Calculated properties

1. YCu₃O₄(111) surface (Pm-3n), Y termination above Cu₃O₄: r2SCAN work function 3.31 eV
2. Pd₄Si(010) surface (Cmmm), 2 Pd termination above Si: r2SCAN work function 4.80 eV
3. CaCu₂Al₅(011) surface (Immm), Ca termination above Al: r2SCAN work function 2.77 eV
4. Ti₃O(10-10) surface (P312), Ti₆O₃ termination above Ti₆O₂: r2SCAN work function 3.11 eV
5. CsCl-type SnTe(111) surface, a half-occupied layer of Te termination above Sn: r2SCAN+rVV10 work function 4.95 eV [observed: SnTe (cubic, Fm-3m): work function = 5.4 eV (298 K)]
6. Co4ZnSi3 (R3), (01-12) surface, ending in Si over CoSi: r2SCAN work function 5.14 eV
7. ScNi₂Ga(111) surface (Fm-3m), Ni termination above Ga: r2SCAN work function 4.44 eV
8. Sc4Mg3Ni (P4/mmm), (001) surface, ending in Sc over Ni: r2SCAN work function 3.54 eV
9. Zr₂Co₃Ir(10-11) surface (R-3m), a half-occupied layer of Zr termination above Co: r2SCAN work function 3.99 eV
10. CoNb₄S₈(10-10) surface (P6₃/mmc), 2 Nb termination above 4 S: r2SCAN work function 4.21 eV
11. MnFe6Ga (P-6m2), (10-10) surface, ending in MnFe over 2 Fe: r2SCAN work function 4.38 eV
12. LaPd₃S₄(100) surface (Pm-3n), a half-occupied layer of LaPd₂ termination above PdS₄: r2SCAN work function 3.59 eV
13. ZnNi2O4 (I41/a), (001) surface, ending in 2 O over 2 Ni: r2SCAN work function 6.12 eV
14. Zr₂Ni₂Sn(110) surface (P4/mbm), a half-occupied layer of Sn termination above Zr: r2SCAN work function 4.17 eV
15. Y4RhAl (F-43m), (110) surface, ending in Al over 4 Y: r2SCAN work function 3.37 eV
16. NdIrSi (P213), (111) surface, ending in 3 Nd over 3 Ir: r2SCAN work function 2.74 eV
17. DyZn₁₂(100) surface (I4/mmm), Zn termination above Zn and 4 Zn: r2SCAN work function 4.25 eV
18. SmRh₂B₂C(101) surface (I4/mmm), a half-occupied layer of Sm termination above Rh: r2SCAN work function 3.04 eV
19. SrMg₉Ga₃(021) surface (C2/m), Mg termination above Mg and MgGa₃: r2SCAN work function 3.49 eV
20. L21 AgAuZn₂(110) surface, AgAuZn₂ termination above AgAuZn₂: r2SCAN work function 4.72 eV
21. HfWSi(001) surface (Pnma), Hf termination above Si: r2SCAN work function 4.35 eV
22. Sc₄ZrO(001) surface (C2/c), a half-occupied layer of Zr termination above Sc: r2SCAN work function 3.07 eV
23. Mn₃Co(001) surface (Immm), MnCo termination above 2 Mn: r2SCAN work function 4.32 eV
24. ZrCo₃B₂(10-10) surface (P6/mmm), ZrCo termination above B: r2SCAN work function 4.80 eV
25. Ir₃Si₄(001) surface (Pnma), Si termination above Ir (out of IrSi), a half-occupied layer of Ir, Si, Si, Si (out of IrSi), Ir and Si: r2SCAN work function 4.60 eV
26. SnMo₆Se₈(11-20) surface (R-3), a half-occupied layer of Se termination above a half-occupied layer of Se and Mo: r2SCAN work function 5.26 eV
27. V₃GaN(130) surface (Cmcm), Ga termination above 3 V: r2SCAN work function 4.35 eV
28. BaMg3Ge2 (C2/m), (010) surface, ending in BaMg3Ge2 over BaMg3Ge2: r2SCAN work function 3.49 eV
29. Mg4RhCu (I422), (101) surface, ending in Mg over Cu: r2SCAN work function 3.64 eV
30. CuPdRhS₄(101) surface (Imma), a half-occupied layer of Rh termination above Cu: r2SCAN work function 4.95 eV
31. La₆SiSe₃S₂(001) surface (C2/m), a half-occupied layer of S termination above La, Se, La and Si: r2SCAN+rVV10 work function 3.00 eV
32. Sc₄SeS₂(0001) surface (R-3m), Sc termination above S: r2SCAN work function 4.03 eV